First-principles data

compound  case  theory  remark  result
In2O3 in the amorphous phase  In atom (bonded to 4 O; 2.81 Å from the defect) at interstitial H (charge +1; as a hydroxyl; nearest metals In at 2.6 Å, In at 2.6 Å, In at 2.8 Å, In at 2.8 Å and In at 3.5 Å)  LAK on r2SCAN geometries  such values missed their lab check, which had only other elements; a learned potential made the glass  quadrupole coupling C_Q of ¹¹⁵In 185 MHz
reaction MoCl5(g) + 9 SiH3Cl(g) → MoSi2(s) + 7 SiCl2(g) + 27/2 H2(g)  -  r2SCAN+rVV10//rev-vdW-DF2  this method missed its lab check, putting depositions too far uphill  electronic reaction energy 6.64 eV; reaction free energy with each gas at 1 bar (200 °C) -0.21 eV; reaction free energy with each gas at 1 bar (300 °C) -1.47 eV; reaction free energy with each gas at 1 bar (400 °C) -2.75 eV
alpha-gallium oxide  Sb-on-Ga substitution, charge +2, no free-carrier scattering, 1e20 defects/cm³  r2SCAN + T-matrix and Boltzmann transport  this method missed its lab check on dopants that give free carriers; the defect's scattering is probably a little low  mean phonon-defect scattering rate (1.5 THz) 0.58 ns⁻¹; mean phonon-defect scattering rate (2 THz) 2.2 ns⁻¹; mean phonon-defect scattering rate (3 THz) 19 ns⁻¹; mean phonon-defect scattering rate (4 THz) 65 ns⁻¹; mean phonon-defect scattering rate (6 THz) 47 ns⁻¹; mean phonon-defect scattering rate (8 THz) 98 ns⁻¹
the gas-phase dissociative electron attachment e⁻ + MoMeF4 → MoMeF3⁻ + F  -  r2SCAN-D4//ωB97X-D3(BJ)  not checked against measurements  thermochemical threshold energy at 0 K 3.23 eV